Computed values

A neutral In vacancy defect (next to 1 As and 3 Sb) in In$_2$AsSb (P3m1) (36-atom cell, μ$_i$ = μ$_i$(pure element)) was studied in PBEsol (remark: doubtful), where its defect formation enthalpy ΔH$_f$ equals 1.8 eV. Within PET-OMat-S (machine-learned potential), a (11$\bar{2}$0)-oriented surface of Si$_3$C (R3m) (4.9 Å thick film) is found to have a surface energy σ of 1.1 J m-2. A neutral Sb antisite on the As site in Ga$_3$As$_2$Sb (Cm) (periodic cell with 30 atoms) was studied in PBE+D3(BJ), where its calculated ε(lowest unoccupied) − ε(highest occupied) equals 0.000 eV. Within PBEsol, a (001)-oriented surface of rock-salt titanium nitride (10.5 Å thick film) is found to have a workfunction of 2.9 eV. As measured, TiN (Fm-3m) has a work function of 4.6 eV. RuAuGe$_2$ (Pmn2$_1$) was studied in PW91, where its near-Fermi-level density of states (DOS, window half-width ≈ 0.2 eV) equals 0.329 states/eV per atom. lanthanum tantalate (I$\bar{4}$m2) was studied in PBE, where its ΔE$_f$ equals -3.1 eV/atom. Within PET-OMAD-S+D3(BJ) (machine-learned potential), InAlGaSbAs$_2$ (C2) is found to have a bulk modulus B$_0$ of 60 GPa. Within HSE06@PBE, the (010) surface of SnSiO4 (Cmmm) (9.7 Å film) is found to have a calculated E$_g$ (direct) of 3.132 eV. A (11$\bar{2}$0)-oriented surface of O3-sodium cobalt oxide (4.4 Å thick film) was studied in revPBE, where its workfunction equals 3.1 eV. Within PBE, a (010)-oriented surface of Zr$_2$NbN$_3$ (Immm) (6.8 Å thick film) is found to have an average distance from each atom to its closest neighbor of 2.189 angstrom, a film thickness measured between the outermost atomic centers of 4.746 angstrom and a minimum nearest-neighbour distance of 2.032 angstrom. An ultrathin sheet of CuC$_2$N$_2$S$_2$ (P$\bar{1}$) (layer count 2) was studied in PBEsol (remark: not the ground state; doubtful: the run may have ended in a false, metastable or unconverged electronic or spin state), where its workfunction equals 5.8 eV. A neutral Br vacancy defect in beryllium bromide (Ibam) (periodic cell with 30 atoms) was studied in r2SCAN, where its net μ$_{spin}$ per cell equals 1 Bohr magnetons and its maximum local spin moment equals 0.143 Bohr magnetons. Within optB86b-vdW, a neutral As-on-P antisite (site 2 of 5) in Ta2Nb4AsP5 (Cm) (36-atom cell, from the pure elements) (remark: doubtful: it includes the strain energy of another functional's geometry) is found to have a defect formation enthalpy ΔH$_f$ of 0.8 eV. A (010)-oriented surface of GaB$_2$N$_2$As (Cm) (9.1 Å thick film) was studied in PBE (remark: doubtful: it includes the strain energy of another functional's geometry), where its surface energy σ equals -0.8 J m-2. A (100)-oriented surface of TiNbO$_4$ (P$\bar{4}$2$_1$m) (4.8 Å thick film) was studied in PBE, where its workfunction equals 4.4 eV. Within vdW-DF-C09, the (100) surface of γ''-NbNi3 (I4/mmm) (3.6 Å film) is found to have a near-Fermi-level density of states (DOS, window half-width ≈ 0.2 eV) of 1.450 states/eV per atom. TaSnS$_4$ (P2/m) was studied in optB88-vdW, where its mean atomic volume equals 22 Å^3/atom. Within PBE+D3(BJ), BiSbTe3 (C2/m) is found to have a lattice parameter a of 7.487 angstrom, a b-axis lattice constant of 4.322 angstrom and a unit-cell edge length c of 20.19 angstrom. TiAl (P-6m2) was studied in PBEsol, where its lattice parameter a equals 2.850 angstrom, its unit-cell edge length c equals 4.618 angstrom, its mass density equals 3.825 g/cm3, its average distance from each atom to its closest neighbor equals 2.835 angstrom and its minimum nearest-neighbour distance equals 2.835 angstrom. In experiments on TiAl (P4/mmm), the density is 3.9 g/cm³. Within PW91, a neutral native O interstitial in α-quartz germanium dioxide (supercell of 27 atoms, under oxygen-rich conditions) (remark: doubtful: it includes the strain energy of another functional's geometry) is found to have a defect formation enthalpy ΔH$_f$ of 2.0 eV. An ultrathin sheet of HfSeTe (P3m1) (thickness 1 layer) was studied in vdW-DF2 (remark: doubtful: it includes the strain energy of another functional's geometry), where its ΔE$_f$ equals -0.9 eV/atom. A neutral native Sb interstitial in InSbTe$_3$ (R3m) (periodic cell with 35 atoms) was studied in optB88-vdW, where its near-Fermi-level density of states (DOS, window half-width ≈ 0.4 eV) equals 0.327 states/eV per atom. A (110)-oriented surface of SnSi$_3$ (C2/m) (film thickness: 11.6 Å, termination: H) was studied in PBE, where its valence band maximum below the vacuum level equals 4.7 eV. Within PBEsol, a (001)-oriented surface of RuNiGeSi (P2$_1$) (9.4 Å thick film) is found to have an average distance from each atom to its closest neighbor of 2.355 angstrom, a film thickness measured between the outermost atomic centers of 8.523 angstrom and a minimum nearest-neighbour distance of 2.271 angstrom.